First-principles data

Formula; Symmetry; Case; Method; Remark; Result
one Cu atom on free-standing monolayer 1H-WS2 with one W vacancy; -; -; RPBE on r²SCAN+rVV10 geometries; the same calculation in r2SCAN+rVV10 missed its lab check; "binding energy (at its deepest site, against the free atom, positive if bound) 3.83 eV; energy relative to the free atom (at the transition state for passing through) -3.76 eV; energy relative to an adatom on the pristine sheet (at its deepest site) -3.29 eV; energy relative to an adatom on the pristine sheet (at the transition state for passing through) -3.22 eV"
β-gallium sesquioxide; C2/m; Sn at the Ga position, Ga_oct site, charge state +1, n_def = 1 × 10²⁰ cm⁻³, scattering by free carriers not included, isotropic average; PBEsol (partly with r²SCAN force constants) + T-matrix and Boltzmann transport; "the same calculation in r2SCAN missed its lab check on dopants that give free carriers; the defect's scattering is probably a little low; probably a little high, from the phonon mesh"; "reduction of the lattice thermal conductivity at 300 K 6.0 %; added thermal resistivity at 300 K 3.7 m K/kW"
amorphous HfO2 with 6.7 OH/nm²; -; inhibitor layer of trimethylamine (bound by NMe3 → NMe3*), lateral cell area 1.19 nm², 0.8 molecules per square nanometre; transition-state theory on r²SCAN+rVV10; "this method missed its lab check on layers' densities and losses; one patch of a glass that a learned potential made; this layer may not form"; "log10 of the rate constant of molecular desorption in s⁻¹ (150 °C) 4.4; log10 of the rate constant of molecular desorption in s⁻¹ (250 °C) 6.9; log10 of the rate constant of molecular desorption in s⁻¹ (350 °C) 8.5; log10 of the rate constant of molecular desorption in s⁻¹ (450 °C) 9.7"
Ag2AlLi; Fm-3m; r2SCAN-optimized geometry; r²SCAN + Boltzmann transport with a constant mean free path; not checked against measurements; "transverse orbital magnetoresistance Δρ/ρ (averaged over three axes, with field times mean free path at 100 T nm) 0.53 %; transverse orbital magnetoresistance Δρ/ρ (averaged over three axes, with field times mean free path at 1000 T nm) 18 %; longitudinal orbital magnetoresistance Δρ/ρ (averaged over three axes, with field times mean free path at 100 T nm) 0.20 %; longitudinal orbital magnetoresistance Δρ/ρ (averaged over three axes, with field times mean free path at 1000 T nm) 8.0 %"
(0001) surface of β-Si3N4 bearing 6.0 Si-H bonds and 6.0 NH groups per square nanometer; -; reaction Si-H* + HfCl4 → Si-Cl* + HfHCl3, simulation cell cross-section 1.50 nm²; ωB97M-V//r²SCAN+rVV10; not checked against measurements; "reaction energy (from the separated reactants to the adsorbed products) 0.09 eV; reaction energy (from the separated reactants to the separated products) 0.92 eV; desorption energy of the gaseous product 0.83 eV"
amorphous InGaZnO_x (In/Ga/Zn molar ratio 1/1/2); -; "O atom (bonded to 2 In, 1 Ga and 1 Zn; to 2 In and 1 Ga without the defect; 3.46 Å from the defect) at an O vacancy (charge 0; the missing O was bonded to 1 In and 3 Zn; nearest metals In at 1.6 Å, Zn at 1.8 Å, Zn at 2.3 Å, Zn at 2.4 Å and Ga at 3.6 Å)"; LAK on r²SCAN geometries; "such values missed their lab check; a learned potential made the glass"; quadrupole coupling C_Q of ¹⁷O 3.98 MHz
wurtzite zinc monoxide; P63mc; Ir at the Zn position, each chemical potential set to the energy per atom of the pure element; r²SCAN with HSE06 band edges; not checked against measurements; "formation energy with Fermi level in mid gap 4.38 eV; most stable charge with Fermi level in mid gap 2 e"
an isolated pair of neutral Be and Fe atoms; -; lowest electronic state found, relative to the separate atoms; scalar-relativistic r²SCAN; not checked against measurements; "interaction energy (0.1 Å apart) 7557.7 eV; interaction energy (0.125 Å apart) 5294.0 eV; interaction energy (0.15 Å apart) 3886.9 eV; interaction energy (0.2 Å apart) 2261.2 eV; interaction energy (0.25 Å apart) 1398.4 eV; interaction energy (0.3 Å apart) 908.6 eV"
SiCl2I(ads) → SiCl2(ads) + I(ads) on hexagonal MoSi2(10-11) (Si termination); -; -; RPBE//rev-vdW-DF2; "not checked against measurements; the surface itself rearranges"; reaction energy (each species adsorbed separately) -0.79 eV
N adatom on clean TiN(100); -; coverage of 0.86 × 10¹⁴ cm⁻²; vdW-DF2; "the same calculation in r2SCAN+rVV10 missed its lab check; a bond of the surface opens"; "adsorption energy (negative if bound) -3.88 eV; adsorption energy (against half a free N2 molecule) 1.24 eV"
clean Co(0001) surface; -; "reaction C6H6N* + H2 → aniline + H* at a full inhibitor layer of aniline (bound by aniline → C6H6N* + ½ H2; 2.0 per nm²), simulation cell cross-section 1.47 nm²"; RPBE//r²SCAN+rVV10; r2SCAN+rVV10 missed its lab check on layers' densities and losses; "transition-state energy (relative to the separated reactants) 0.64 eV; largest barrier from a minimum on the path itself 0.56 eV; reaction energy (from the separated reactants to the adsorbed products) -0.50 eV; reaction energy (from the separated reactants to the separated products) -1.46 eV; desorption energy of the gaseous product -0.96 eV"
reaction H2* + Cl* → HCl* + H* on Rh(111) precovered with 6.0 I per nm²; -; cell cross-section 1.01 nm^2; r²SCAN+rVV10//rev-vdW-DF2; "not checked against measurements; the slab's lower magnetic state isn't used"; reaction energy (each species adsorbed separately) 0.44 eV